r2SCAN+rVV10 predicts that SrSn₄Se₆ (space group #1) has a Pugh's ductility index (B/G) of 1.88, a vl of 2.77 km s⁻¹, a shear wave velocity of 1.55 km s⁻¹, a Debye sound velocity vD of 1.72 km s⁻¹, a Debye temperature TD of 166 K and a κ_min of 0.34 W/(m·K). r2SCAN meta-GGA gives Ba5Dy8Zn4O21 (space group I4/m) a Pugh's ductility index (B/G) of 2.14, a vl of 5.23 km s⁻¹, a shear wave velocity of 2.80 km s⁻¹, a Debye sound velocity vD of 3.13 km s⁻¹, a Debye temperature TD of 385 K and a κ_min of 1.0 W/(m·K). r2SCAN meta-GGA predicts that Sr₃MgPt₈ (space group #160) (remark: metallic, and in good metals electrons carry most of the heat) has a Pugh's ductility index (B/G) of 2.59, a vl of 3.98 km s⁻¹, a shear wave velocity of 2.01 km s⁻¹, a Debye sound velocity vD of 2.25 km s⁻¹, a Debye temperature TD of 250 K and a κ_min of 0.62 W/(m·K). r2SCAN meta-GGA gives SrRhSi (space group #198) (remark: metallic, and in good metals electrons carry most of the heat) a Pugh's ductility index (B/G) of 7.00, a vl of 4.25 km s⁻¹, a shear wave velocity of 1.47 km s⁻¹, a Debye sound velocity vD of 1.67 km s⁻¹, a Debye temperature TD of 176 K and a κ_min of 0.50 W/(m·K). r2SCAN meta-GGA gives BaLaON (space group #29) a Pugh's ductility index (B/G) of 4.39, a vl of 3.95 km s⁻¹, a shear wave velocity of 1.65 km s⁻¹, a Debye sound velocity vD of 1.87 km s⁻¹, a Debye temperature TD of 194 K and a κ_min of 0.49 W/(m·K). r2SCAN meta-GGA gives CoNi₂Cu (space group #160) (remark: metallic, and in good metals electrons carry most of the heat) a Pugh's ductility index (B/G) of 2.41, a vl of 5.86 km s⁻¹, a shear wave velocity of 3.03 km s⁻¹, a Debye sound velocity vD of 3.39 km s⁻¹, a Debye temperature TD of 457 K and a κ_min of 1.4 W/(m·K). r2SCAN meta-GGA gives alpha-LiSiON a Pugh's ductility index (B/G) of 1.24, a vl of 9.16 km s⁻¹, a shear wave velocity of 5.71 km s⁻¹, a Debye sound velocity vD of 6.29 km s⁻¹, a Debye temperature TD of 876 K and a κ_min of 2.5 W/(m·K). r2SCAN meta-GGA gives Nd₂Cu₂Cd (space group #127) (remark: metallic, and in good metals electrons carry most of the heat) a Pugh's ductility index (B/G) of 3.71, a vl of 3.40 km s⁻¹, a shear wave velocity of 1.52 km s⁻¹, a Debye sound velocity vD of 1.71 km s⁻¹, a Debye temperature TD of 180 K and a κ_min of 0.45 W/(m·K). r2SCAN meta-GGA gives Sr2Zn3(PO4)2(TeO3)2 (space group P21/c) a Pugh's ductility index (B/G) of 2.03, a vl of 4.94 km s⁻¹, a shear wave velocity of 2.69 km s⁻¹, a Debye sound velocity vD of 3.00 km s⁻¹, a Debye temperature TD of 374 K and a κ_min of 1.0 W/(m·K). r2SCAN meta-GGA gives MnCu₆Al (space group #187) (remark: metallic, and in good metals electrons carry most of the heat) a Pugh's ductility index (B/G) of 2.88, a vl of 5.18 km s⁻¹, a shear wave velocity of 2.53 km s⁻¹, a Debye sound velocity vD of 2.84 km s⁻¹, a Debye temperature TD of 367 K and a κ_min of 1.1 W/(m·K). r2SCAN meta-GGA predicts that MgHf₃Ru₄ (space group #123) (remark: metallic, and in good metals electrons carry most of the heat) has a Pugh's ductility index (B/G) of 1.91, a vl of 4.99 km s⁻¹, a shear wave velocity of 2.77 km s⁻¹, a Debye sound velocity vD of 3.08 km s⁻¹, a Debye temperature TD of 361 K and a κ_min of 0.91 W/(m·K). r2SCAN meta-GGA predicts that Ti₃NiPt₂GaAl₂ (space group #38) (remark: metallic, and in good metals electrons carry most of the heat) has a Pugh's ductility index (B/G) of 2.40, a vl of 5.43 km s⁻¹, a shear wave velocity of 2.81 km s⁻¹, a Debye sound velocity vD of 3.15 km s⁻¹, a Debye temperature TD of 380 K and a κ_min of 1.0 W/(m·K). r2SCAN meta-GGA gives Y₆RhAg₅ (space group #65) (remark: metallic, and in good metals electrons carry most of the heat) a Pugh's ductility index (B/G) of 2.74, a vl of 4.04 km s⁻¹, a shear wave velocity of 2.00 km s⁻¹, a Debye sound velocity vD of 2.25 km s⁻¹, a Debye temperature TD of 235 K and a κ_min of 0.55 W/(m·K). r2SCAN meta-GGA predicts that Ag₆Ga₃Al₂ (space group #166) (remark: metallic, and in good metals electrons carry most of the heat) has a Pugh's ductility index (B/G) of 5.41, a vl of 3.77 km s⁻¹, a shear wave velocity of 1.45 km s⁻¹, a Debye sound velocity vD of 1.65 km s⁻¹, a Debye temperature TD of 192 K and a κ_min of 0.57 W/(m·K). r2SCAN meta-GGA predicts that TiRhZnAl (space group #216) has a Pugh's ductility index (B/G) of 3.22, a vl of 5.77 km s⁻¹, a shear wave velocity of 2.70 km s⁻¹, a Debye sound velocity vD of 3.04 km s⁻¹, a Debye temperature TD of 374 K and a κ_min of 1.1 W/(m·K). r2SCAN meta-GGA predicts that Cd3TeO6 (space group R-3) has a Pugh's ductility index (B/G) of 2.97, a vl of 5.14 km s⁻¹, a shear wave velocity of 2.48 km s⁻¹, a Debye sound velocity vD of 2.79 km s⁻¹, a Debye temperature TD of 348 K and a κ_min of 0.99 W/(m·K). r2SCAN meta-GGA gives C14 Laves phase TiCr₂ (remark: metallic, and in good metals electrons carry most of the heat) a Pugh's ductility index (B/G) of 2.86, a vl of 6.99 km s⁻¹, a shear wave velocity of 3.42 km s⁻¹, a Debye sound velocity vD of 3.84 km s⁻¹, a Debye temperature TD of 483 K and a κ_min of 1.4 W/(m·K). r2SCAN meta-GGA gives LiScO2 (space group I41/amd) a Pugh's ductility index (B/G) of 1.50, a vl of 8.49 km s⁻¹, a shear wave velocity of 5.04 km s⁻¹, a Debye sound velocity vD of 5.58 km s⁻¹, a Debye temperature TD of 768 K and a κ_min of 2.2 W/(m·K). r2SCAN+U predicts that SrVO₃ (space group #140) has a Pugh's ductility index (B/G) of 1.84, a vl of 7.50 km s⁻¹, a shear wave velocity of 4.21 km s⁻¹, a Debye sound velocity vD of 4.69 km s⁻¹, a Debye temperature TD of 618 K and a κ_min of 1.7 W/(m·K). r2SCAN+rVV10 predicts that K₂MnTe₂ (space group #72) has a Pugh's ductility index (B/G) of 2.45, a vl of 2.96 km s⁻¹, a shear wave velocity of 1.52 km s⁻¹, a Debye sound velocity vD of 1.70 km s⁻¹, a Debye temperature TD of 154 K and a κ_min of 0.31 W/(m·K). r2SCAN meta-GGA gives VRh₃In₂ (space group #123) a Pugh's ductility index (B/G) of 2.72, a vl of 5.12 km s⁻¹, a shear wave velocity of 2.55 km s⁻¹, a Debye sound velocity vD of 2.86 km s⁻¹, a Debye temperature TD of 341 K and a κ_min of 0.91 W/(m·K). r2SCAN meta-GGA gives ZnHf₃N₂ (space group #194) (remark: metallic, and in good metals electrons carry most of the heat) a Pugh's ductility index (B/G) of 1.85, a vl of 5.05 km s⁻¹, a shear wave velocity of 2.83 km s⁻¹, a Debye sound velocity vD of 3.15 km s⁻¹, a Debye temperature TD of 387 K and a κ_min of 1.0 W/(m·K). r2SCAN meta-GGA predicts that CaMg₃O₄ (space group #47) has a Pugh's ductility index (B/G) of 1.35, a vl of 9.19 km s⁻¹, a shear wave velocity of 5.61 km s⁻¹, a Debye sound velocity vD of 6.19 km s⁻¹, a Debye temperature TD of 842 K and a κ_min of 2.4 W/(m·K). r2SCAN meta-GGA predicts that Cr₂Rh₉Ir (space group #123) (remark: metallic, and in good metals electrons carry most of the heat) has a Pugh's ductility index (B/G) of 1.59, a vl of 6.13 km s⁻¹, a shear wave velocity of 3.59 km s⁻¹, a Debye sound velocity vD of 3.98 km s⁻¹, a Debye temperature TD of 495 K and a κ_min of 1.3 W/(m·K).